{"compound": "low-density amorphous structure of InGaZnO4 at 4.75 grams per cubic centimetre", "system": "O atom (bonded to 2 In and 2 Zn; 3.85 Å from the defect) at interstitial H (charge -1; as H on metal; nearest metals Ga at 1.6 Å, In at 2.9 Å, Zn at 2.9 Å, In at 3.1 Å and Zn at 3.1 Å)", "method": "r2SCAN meta-GGA", "remark": "not checked against measurements; a learned potential made the glass; the structure isn't a minimum in HSE06; usually not the lowest form at this charge; includes a lasting rearrangement of the glass; without the cell's charged background, about 0.2 eV higher per unit of positive charge; with the core hole its sign may differ", "ΔEB(O 1s, initial state) with respect to the pristine-film O average [eV]": -0.55, "defect-induced initial-state shift in the O 1s binding energy of the same atom [eV]": -0.03}